With PBEsol, we obtain for Sr3Mg2Al4 (space group C2/m) (remark: without LO-TO splitting) an ω$_{max}$(Γ) of 281 cm⁻¹.

With HISS, we obtain for a rhenium-on-tungsten substitution (ReW) (6-fold site) in monoclinic W$_{5}$Si$_{3}$ (space group C2/c) (1 in 20) an average DOS within approximately ±0.4 eV of the Fermi level of 0.463 states/eV per atom.

Calculations on Ag2HfCl6 (space group P-31m) with r²SCAN+rVV10 (remark: doubtful) yield an orientationally averaged effective hole mass (harmonic average) of 1.879 m_0.

With HSE06+D3(BJ), we obtain for AlSBr (space group C2/m) a computed max. energy gap near E$_{F}$ of 4.307 eV and a computed E$_{LUMO}$ − E$_{HOMO}$ of 4.307 eV.

Calculations on neutral antisite iridium on the yttrium sublattice (IrY) in cubic NiIrScY (space group F$\bar{4}$3m) (32-atom cell) with PBEsol yield an average DOS within approximately ±0.4 eV of the Fermi level of 0.642 states/eV per atom.

Calculations on monoclinic Mg$_{2}$Fr$_{4}$SeS$_{3}$ (space group Cm) with r2SCAN yield an atomic volume of 36.2 Å^3/atom.

With r²SCAN+SOC, we obtain for the (010) surface plane of orthorhombic Mo$_{5}$V$_{6}$Ti (space group Cmmm) (12.9 Å film) an average DOS within approximately ±0.2 eV of the Fermi level of 1.106 states/eV per atom.

Calculations on a neutral scandium vacancy defect (VSc) (3-fold site) in orthorhombic SnNi$_{2}$Sc$_{5}$ (space group Fmmm) (32-atom cell) with r2SCAN yield an average outward movement of the atoms coordinating the defect site of 0.237 Å and a largest host-atom relaxation distance of 0.692 Å.

Calculations on Ta substituting for Nb (site 1 of 3) in Nb3WSi2C6 (space group P3m1) (1 in 9) with SOGGA (remark: doubtful: it includes the strain energy of another functional's geometry) yield an energy of substitution of -0.15 eV.

Calculations on the (110) surface plane of tetragonal AgYCa$_{2}$ (space group P4mm) (5.2 Å film) with PBEsol yield an average DOS within approximately ±0.2 eV of the Fermi level of 1.013 states/eV per atom.

Calculations on the (10$\bar{1}$0) surface plane of trigonal Pd$_{3}$MnMg$_{2}$ (space group P$\bar{3}$m1) (7.6 Å film) with r2SCAN (remark: not the ground state) yield an average DOS within approximately ±0.2 eV of the Fermi level of 0.384 states/eV per atom and a spin polarisation of the electronic states near the Fermi level of -9.54 %.

With PBEsol, we obtain for a neutral Zn vacancy in Mg4Zn3O7 (space group R3) (28-atom cell, from the pure elements) a formation energy of 4.64 eV.

With HSE06, we obtain for the (10$\bar{1}$0) surface plane of hexagonal IrScY (space group P$\bar{6}$2m) (12.2 Å film) a work function φ of 2.88 eV.

With PBEsol, we obtain for tetragonal AgScY$_{2}$ (space group P4/mmm) a Θ$_{D}$ (elastic) of 235.2 K.

Calculations on the (10-10) surface of Pt3GeBi5 (space group P31m) (22.7 Å film) with HSE12 yield a computed energy gap of 0.00 eV.

With r²SCAN+SOC, we obtain for the (11$\bar{2}$0) surface plane of rhombohedral ZrBaP$_{2}$ (space group R$\bar{3}$m) (9.8 Å film) a work function φ of 3.34 eV.

Calculations on the (001) surface plane of rutile TiO$_{2}$ (space group P4$_{2}$/mnm) (7.4 Å film) with PBEsol yield a surface energy of 1.78 J/m^2. Experimentally, TiO2 (rutile, P42/mnm) has a mean surface energy of 2.2 J/m² (anhydrous surface).

With PBEsol, we obtain for tetragonal BiSn$_{2}$Ga (space group I$\bar{4}$2d) a cell length a of 6.420 Å, a length of lattice vector c of 12.94 Å, a mass density of 6.429 g cm⁻³, an average nearest-neighbor distance of 2.722 Å and a minimum atomic pair distance r$_{min}$ of 2.650 Å.

With r2SCAN, we obtain for a selenium-on-oxygen substitution (SeO) (site 2 of 3) in orthorhombic Sc$_{2}$Ba$_{2}$O$_{5}$ (space group Pbam) (1 in 20) a computed max. energy gap near E$_{F}$ of 2.660 eV and a computed E$_{LUMO}$ − E$_{HOMO}$ of 2.660 eV.

With PBEsol, we obtain for a film, in (001) orientation, of Ni$_{5}$GeAs$_{2}$ (about 11 Å thick (on the ordered crystal's own axes), with P for the outermost As) an average nearest-neighbor distance of 2.298 Å, an out-of-plane distance between the outermost atoms of 9.848 Å and a substituent–host NN distance in the slab of 2.169 Å.

With PBEsol, we obtain for rhombohedral Hg$_{3}$CdMgS$_{5}$ (space group R3m) a shear modulus (VRH average) of 16.42 GPa, a Young's modulus E in the Hill approximation of 45.13 GPa, an elastic stiffness c11 of 88.84 GPa, an elastic stiffness c12 of 49.69 GPa and an elastic stiffness c13 of 42.49 GPa.

Calculations on orthorhombic HgZnCu$_{4}$Ge$_{2}$Se$_{6}$Te$_{2}$ (space group Amm2) with r2SCAN yield an E$_{mix}$ (ref. Cu$_{2}$HgGeSe$_{3}$Te and Cu$_{2}$ZnGeSe$_{3}$Te, both Amm2) of 12.08 meV atom⁻¹.

With PBEsol, we obtain for neutral antisite lanthanum on the magnesium sublattice (LaMg) in tetragonal LaMg$_{2}$Si$_{2}$ (space group I4/mmm) (25-atom cell) an average DOS within approximately ±0.4 eV of the Fermi level of 0.476 states/eV per atom.

With rev-vdW-DF2, we obtain for an arsenic-on-selenium substitution (AsSe) in rhombohedral Sb$_{2}$S$_{2}$Se (space group R3m) (1 in 7) an energy of substitution of 0.99 eV.